Zr$_4$SnTe$_{10}$ (C2/m, No. 12) by PET-OMat-S (machine-learned potential) (remark: doubtful: it includes the strain energy of another functional's geometry) -> ΔH$_f$ -0.73 eV per atom
HfSi (P63/mmc) by PBEsol -> ΔH$_f$ -0.13 eV per atom [observed: HfSi (Pnma): formation enthalpy -34 kcal/mol (298 K, listed as formation energy)]
C$_4$H$_{12}$F$_4$O$_2$Te$_2$Pb$_2$ (P$\bar{1}$, No. 2), external pressure of 4.5 GPa by r2SCAN+rVV10 -> atomic volume 10.1 Å^3/atom
Ca5B3O9F (Cm), +2.25% shear strain between [100] and [010] by HSEsol -> calculated E$_{gap}$ 5.85 eV